At the the learned potential PET-MAD, at its own relaxed structure and not DFT's level, Zn3AlAs3 (P63/mmc, hexagonal) shows an equilibrium volume predicted by a machine-learned interatomic potential of 19.94 Å³ per atom, a formation energy from a machine learning potential at its own optimized geometries of -0.171 eV per atom and an energy relative to competing phases from a machine-learning potential at its own optimized geometries of 168 meV per atom.
According to the learned potential PET-OMATPES, at its own relaxed structure and not DFT's, NiAl4Ge4 (P-3m1, trigonal) has an equilibrium volume predicted by a machine-learned interatomic potential of 19.54 Å³ per atom, a formation energy from a machine learning potential at its own optimized geometries of -0.130 eV per atom and an energy relative to competing phases from a machine-learning potential at its own optimized geometries of 46 meV per atom.